formula; space group; system; method; remark; result
clean (0001) surface of Co; -; reaction Pt(MeCp)Me3 → Pt(MeCp)Me2* + Me* (dissociative adsorption), 0.84 nm² cell; rev-vdW-DF2//r2SCAN+rVV10; r2SCAN+rVV10 missed its lab check on barriers; "activation energy with respect to the adsorbed reactant 0.40 eV; ETS relative to separated reactants -0.34 eV; reverse barrier 1.35 eV; ΔE‡_overall, largest rise from any state to a subsequent one 0.40 eV"
a 5-atom Sn cluster on bare Ge(100), with buckled dimers (p(2×2)); -; lowest flat-lying form; r2SCAN+rVV10; the flat form isn't level; "shortest Sn-Sn distance in the cluster 2.97 Å; shortest distance to a surface Ge atom 2.69 Å; net Bader charge of the cluster 1.30 e; ms of the cluster (Hirshfeld, net) 0.0 μB; adhesion energy of the cluster to the support, without cluster relaxation energy (positive = attractive) 10.41 eV"
α-cristobalite SiO2(101) at a single-silanol coverage of 4.9 groups/nm²; -; etch step (*O)3Si(CH3) + H2O(g) → (*O)2Si(CH3)(OH) + *OH (H2O breaking the Si-O back bond), 1.63 nm² cell; transition-state theory on RPBE//r2SCAN+rVV10; r2SCAN+rVV10 missed its lab check on barriers; "log10 of the rate constant in s⁻¹ for reaction from the adsorbed state at 25 °C -24.3; log10 of the rate constant in s⁻¹ for reaction from the adsorbed state at 250 °C -8.6; log10 of the rate constant in s⁻¹ for reaction from the adsorbed state at 600 °C -0.2"
BH2OC(CH3)(CHC(CH3)(O)) on the (100) surface of iridium; -; -; rev-vdW-DF2; "a bond is so stretched that an adsorbate may be little more than its pieces; a lower, chelated state may have been missed; some starts fell apart, so it may be short-lived"; "shortest adsorbate-to-substrate B–Ir bond distance 2.22 Å; shortest adsorbate-to-substrate H–Ir bond distance 1.67 Å; shortest adsorbate-to-substrate O–Ir bond distance 2.01 Å; shortest adsorbate-to-substrate C–Ir bond distance 2.10 Å; d_B–H of the adsorbed species 1.20 Å; d_B–O of the adsorbed species 1.46 Å"
reconstructed, initially bare β-Si3N4(0001) surface with 9.3 HF/nm² adsorbed; -; reaction HF(g) → HF(surface, split or whole), 1.50 nm² cell; r2SCAN+rVV10; "not checked against measurements; a rebuilt layer, which a real surface needn't reach; its edge-sharing tetrahedra may be unusually reactive"; "average ΔE of reaction over the coverage range from zero to the present coverage -3.09 eV; average ΔE of reaction over the coverage range from 6.0 per nm² to the present coverage -1.09 eV"
bare NiSi (010) substrate (Pnma axes, b < a, c); -; C atom (bonded to 3 H and Al) of intact adsorbed AlMeCl2, coverage 0.89 per nm²; r2SCAN ΔSCF on r2SCAN+rVV10 geometries; "not checked against measurements; the thin slab distorts; the surface is metastable, as it has a lower form; at best metastable, as a reacted form is lower; a charge-transfer final state, so the main line may lie higher"; "core-level C 1s binding-energy shift (relative to C bonded to 3 H and Al in gaseous AlMeCl2, after adding the adsorbate-free surface's work function) -2.11 eV; final-state (screening) part of the C 1s shift (relative to C bonded to 3 H and Al in gaseous AlMeCl2, after adding the adsorbate-free surface's work function) -1.66 eV"
amorphous oxide of In and Zn in the atomic ratio 1:1; -; "Zn atom (bonded to 4 O; 3.95 Å from the defect) at an O vacancy with one H 4.2 Å away (charge +1; as H on metal; the missing O was bonded to 3 In and 1 Zn; the metals nearest to the vacant site are In at 2.0 Å, In at 2.3 Å, In at 2.5 Å, Zn at 2.6 Å and Zn at 2.6 Å)"; r2SCAN; "such values missed their lab check; a learned potential made the glass"; "electric quadrupole interaction constant C_Q(⁶⁷Zn) 33.0 MHz; EFG tensor asymmetry 0.20"
α-In2Se3-type monolayer of GaInSe3 (Se-Ga-Se-In-Se from the bottom); -; the polar form is the one with its fourfold metal below, uniform polarization reversal at fixed lattice, at the transition state; r2SCAN+rVV10; not checked against measurements; "d_min(Ga–Se) for Ga with CN = 6 2.52 Å; max d(Ga-Se) for CN(Ga) = 6 2.95 Å; d_min(In–Se) for In with CN = 4 2.51 Å; max d(In-Se) for CN(In) = 4 2.62 Å"
diamond cubic Si; -; Pt_Si–Sn_Si pair, charge -1, spin 1/2, about C1 symmetry, nucleus: Si with 1 Pt at 2.31 Å and 3 Si at 2.32 to 2.38 Å, 2.31 Å from the atom with the most spin; PBEsol on HSE06 geometries; "not a gapped ground state in this method; sensitive to the k-mesh"; ∫(ρ↑ − ρ↓) dV over the atom's Voronoi cell 0.061 electrons
reaction Rh(hfac)(CO)2* + O* → Rh(hfac)(CO)* + CO2* on Rh(111) precovered with 7.6 O per nm²; -; 1.57 nm² cell, hfac: hexafluoroacetylacetonate; RPBE//rev-vdW-DF2; "the layer rearranges into a higher form than its reference, and a lower one may exist; the layer has a lower arrangement that the search missed; the search may have missed a lower arrangement of the layer; the barrier may be too low, as DFT didn't follow the whole path; DFT didn't follow the whole path"; activation energy Ea (reference: reactants adsorbed separately) 1.42 eV
O2Sn; P4_2/mnm, #136; cleavage along the (100) plane, rutile-type structure, cut between atomic planes 0.53 Å apart, with O outermost on both sides; PBEsol on rescaled r2SCAN geometries; not checked against measurements; "relaxed cleavage energy (sum over both faces, 1×1 cell) 2.54 J/m²; unrelaxed work of separation (both surfaces combined) 3.13 J/m²; ideal cleavage strength (rigid separation, estimated at the opening where the r2SCAN stress peaks) 24.8 GPa"
sapphire (Al2O3); -; F_O–F_O pair, charge -1, spin 1/2, about C1 symmetry, nucleus: Al with 5 O at 1.84 to 2.06 Å, 2.61 Å from the atom with the most spin; HSE06; this charge is never the stable one; "²⁷Al CQ -8.77 MHz; asymmetry parameter of the electric-field-gradient (EFG) tensor 0.61; ∫(ρ↑ − ρ↓) dV over the atom's Voronoi cell 0.205 electrons; local s-channel spin population (PAW-sphere projection) 0.058 electrons; integrated p spin density inside the atomic PAW sphere 0.050 electrons; Nd↑ − Nd↓ in the atom's PAW sphere 0.014 electrons"
amorphous Ga-Zn oxide (Ga:Zn = 2:1); -; "O atom (bonded to 1 Ga and 2 Zn; 2.95 Å from the defect) at an O vacancy (charge +2; the missing O was bonded to 2 Ga and 2 Zn; nearest metals Ga at 2.2 Å, Zn at 2.4 Å, Ga at 2.4 Å, Zn at 2.7 Å and Zn at 2.8 Å)"; HSE06 on r2SCAN geometries; "such values missed their lab check; a learned potential made the glass"; ¹⁷O QCC (C_Q) 4.43 MHz
(21-31) twin in hcp Ru doped with Nb at the boundary; -; one solute atom per 0.93 nm²; r2SCAN; this method missed its lab check; impurity segregation energy from substitutional solution in bulk ruthenium, energetically most favourable site (negative if bound) -0.71 eV
alpha-SnO; P4/nmm; Na on Sn's site next to Y on Sn's site, charge 0; r2SCAN; -; "O Bader charge averaged over 2 atoms located 1.5 Å from the center of the defect -1.36 e; O Bader charge averaged over 4 atoms located 3.1 Å from the center of the defect -1.34 e; Sn Bader charge averaged over 4 atoms located 3.2 Å from the center of the defect 1.32 e; q_Bader(Sn) for one atom 4.1 Å from the defect center 1.33 e; q_Bader(Sn) for one atom 4.2 Å from the defect center 1.32 e; q_Bader(Sn) for one atom 4.8 Å from the defect center 1.29 e"
alpha-GaN; -; Fe_Ga–V_N pair, net spin 4 μB at charge +2 and 5 μB at charge +1; r2SCAN + one-dimensional multiphonon theory with HSE06 coupling; such values missed their lab check badly, and real capture can be far faster; hole capture cross-section σp at room temperature via direct multiphonon emission, defect charge q = +1 before capture 1.9e-20 cm²